Calculated properties

crystal; symmetry; functional; theoretical Eg^dir [eV]
Ti₂AgInO₆; I-42m, #121; GGA-PBEsol; 1.437